Calculated properties

[PET-OMat-S+D3(BJ) (machine-learned potential)] Bi1 Br1 S1 [P2_1/m, No. 11], atomically thin sheet, 3 layers: cleavage energy = 0.24 J/m²
[rVV10] Hf2 Pt2 S3 Se5 [Cm, No. 8], atomically thin sheet, 1 layer: cleavage energy = 0.44 J/m²
[r2SCAN+D3(BJ)-ATM] Ga2 In2 Se3 Te1 [Pm, No. 6], atomically thin sheet, 1 layer: cleavage energy = 0.14 J/m²
[r2SCAN+D3(BJ)] YClBr2 [C2/m], sheet, 2 layers: cleavage energy = 0.15 J/m²